{"formula": "TlMnPO4", "sg": "Pna21", "xc": "r2SCAN+U", "average volume per atom [Å3/atom]": 15.6}
{"formula": "sodium thioarsenite", "sg": "Pm-3m", "xc": "HSE06", "calculated bandgap energy [eV]": 0.00}
{"formula": "ScSr2O4", "sg": "I4/mmm", "xc": "r²SCAN", "heat of formation [eV atom⁻¹]": -3.01}
{"formula": "AlSCl", "sg": "Pca21", "xc": "r2SCAN+rVV10", "heat of formation [eV atom⁻¹]": -1.51}
{"formula": "Cs2CdCrCl6", "sg": "P42/mnm", "xc": "PBE", "density [g/cm3]": 3.65, "decomposition energy ΔEd (compound minus competing phases) [meV atom⁻¹]": 51, "cohesive energy Ec [eV atom⁻¹]": 2.96}
{"formula": "WFeSi", "sg": "Pnma", "case": "no spin", "xc": "r²SCAN", "compression modulus [GPa]": 291}
{"formula": "AlCoY2O6", "sg": "P21/c", "xc": "PBE", "heat of formation [eV atom⁻¹]": -2.78}
{"formula": "Ta3ZrN3", "sg": "P63mc", "xc": "r²SCAN", "net magnetic moment μ [μ_B/atom]": 0.00}